| Compound | Symmetry | Case | Method | Remark | Result |
|---|---|---|---|---|---|
| Magnéli phase O11Ti6 | - | - | rev-vdW-DF2 | not checked against measurements; has imaginary modes; its phonons are doubtful; open d shells are described poorly without a U | ΔGf(200 °C) from Ti(s) and O2(g, 1 bar), harmonic approximation -2.883 eV per atom; ΔGf(300 °C) from Ti(s) and O2(g, 1 bar), harmonic approximation -2.824 eV per atom; ΔGf(400 °C) from Ti(s) and O2(g, 1 bar), harmonic approximation -2.765 eV per atom |
| amorphous SiO2 with 4.1 OH per nm² | - | reaction O-H* + Hf(NMe2)4 → O-Hf(NMe2)3* + HNMe2 (Hf(NMe2)4 = tetrakis(dimethylamido)hafnium) at a full inhibitor layer of acetic acid (bound by AcOH + OH* → C2H3O2* + H2O; 3.4 per nm²), less one molecule per cell,, 1.45 nm² cell, gas at 10 Pa | transition-state theory on r2SCAN+rVV10 | not checked against measurements; one patch of a glass that a learned potential made; the slab has a lower form; with estimated vibrations | Ea for desorption of the gaseous product (Arrhenius, 250 °C) 0.90 eV; log10 of the prefactor of desorption of the gaseous product in s⁻¹ at 250 °C 16.8; lg(k_des/s⁻¹) for gaseous product desorption, T = 250 °C 8.2 |
| BAs | F-43m | inclusion of four hexagonally stacked layers on (111), both faces together | HSE06 on r2SCAN geometries | - | fault-induced potential step ΔV (electron potential energy), crossing towards the cation face -0.138 eV |
| gas-phase dissociative electron attachment e⁻ + MoOCl(NMe2) → MoCl(NMe2) + O⁻ | - | - | PBE0-D3(BJ)//ωB97X-D3(BJ) | not checked against measurements; a ground state's spin is unsure | Eth (thermochemical, 0 K) 4.94 eV |
| solid La(C8H17N2)3 (C8H17N2 has SMILES CC[N-]C(C)=NC(C)(C)C) | - | molecular crystal, space group P21/c, Z = 4 in the primitive cell, hypothetical structure based on the Gd analogue | rev-vdW-DF2 | - | volumetric mass density 1.316 g cm⁻³; length of the unique-axis lattice vector 19.539 Å |
| Si substituting for one Cu atom at a depth of 3.5 Å in Al-terminated θ-CuAl2(001) | - | - | BEEF-vdW on rescaled rev-vdW-DF2 geometries | the same calculation in rev-vdW-DF2 missed its lab check on pure metals; run without spin, though it may be magnetic | substitutional formation energy E_form (Si supplied by solid silicon, Cu removed to solid copper) 0.94 eV |
| a-SiC:H with 42 at.% H (modeled as Si40C44H60) | - | reaction Si-C + H2 → Si-H + H-C of one molecule with one Si-C bond, single typical site, bond length 1.89 Å, first shell of target Si: 4 C, of leaving C: 2 H and 2 Si, angles to the bond at C: 105°, 107°, 115° | PBE0-D3(BJ) on r2SCAN+rVV10 geometries | the same calculation in r2SCAN+rVV10 missed its lab check on reaction energies; the glass is a bond-switching model | overall reaction energy from the free gas molecule and guest-free glass to the product (negative if downhill) 0.42 eV |
| a-Al2O3 (7.2 OH/nm²) | - | reaction O-H* + Si2H6 → O-SiH3* + SiH4, at a gas pressure of 10 Pa, in a 1.11 nm² simulation cell | transition-state theory on ωB97M-V//r2SCAN+rVV10 | r2SCAN+rVV10 missed its lab check on sticking probabilities; includes a surface proton's move; one patch of a glass that a learned potential made; other bonds change too; the slab has a lower form | Arrhenius activation energy for reaction from the adsorbed state (250 °C) 0.97 eV; log10 of the rate constant from the adsorbed state in s⁻¹ at 250 °C 2.3 |
| bare Cu(111) surface | - | MoO2Cl2 adsorbed on a full inhibitor layer of acetic acid (bound by AcOH → C2H3O2* + ½ H2; 6.7 per nm²), less one molecule per cell,, at a gas pressure of 10 Pa, in a 1.48 nm² simulation cell | transition-state theory on optB88-vdW//r2SCAN+rVV10 | not checked against measurements; it binds more strongly between the inhibitors; rates may be too high at low temperature; with estimated vibrations | common logarithm of the fraction of sites occupied by the intact molecule at equilibrium at 400 °C, disregarding reactions -8.1 |
| HfO4Zr | Pc, monoclinic | defect pair of an Al substitutional on Hf and an O vacancy defect, polar orthorhombic phase, Hf and Zr in alternate (001) planes, charge 0, spin 1/2, on the O site with 2 Hf and 2 Zr at a mean 2.19 Å, about C1 symmetry, nucleus: Zr with 6 O at 2.03 to 2.26 Å, 3.52 Å from the atom with the most spin | r2SCAN on HSE06 geometries | - | ∫(ρ↑ − ρ↓) dV over the atom's Voronoi cell 0.238 electrons |
| low-density amorphous InGaZnO4 (4.75 g/cm³) | - | O atom (neighbours Ga at 1.88 Å (which has 4 O), In at 2.14 Å (5 O), In at 2.19 Å (5 O)), pristine structure from quench run 4, 1 eV line broadening, absolute energy scale set by the measured peak of ZnO | r2SCAN with half a core hole | not checked against measurements; a learned potential made the glass | O K-edge absorption cross section at the 1st of 4 peaks 0.93 Mb; X-ray absorption cross-section σ at the 2nd of 4 O K-edge peaks 1.13 Mb; O K-edge NEXAFS cross section at the 3rd of 4 maxima 0.99 Mb; photoabsorption cross-section σ at O K-edge peak 4 of 4 0.52 Mb |
| amorphous Si3N4 with 4.3 NH2 and 4.3 NH per nm² | - | reaction [C2H2N3]* + Ru(tmm)(CO)3 → [C2H2N3]Ru(tmm)(CO)2* + CO (Ru(tmm)(CO)3 = tricarbonyl(trimethylenemethane)ruthenium) at a full inhibitor layer of 1,2,4-triazole (bound by triazole + NH2* → C2H2N3* + NH3; 3.4 per nm²), less one molecule per cell,, 1.16 nm² cell, gas at 10 Pa | transition-state theory on ωB97M-V//r2SCAN+rVV10 | not checked against measurements; from a constrained structure, not a true saddle; its edge-sharing tetrahedra may be unusually reactive; one patch of a glass that a learned potential made; the slab has a lower form; with estimated vibrations | Arrhenius activation energy for reaction from the adsorbed state (250 °C) 1.05 eV; log10 of the rate constant from the adsorbed state in s⁻¹ at 250 °C 3.4; base-10 logarithm of the reverse rate coefficient in s⁻¹ at 250 °C 9.4; base-10 logarithm of the reactive sticking coefficient, 250 °C -7.0 |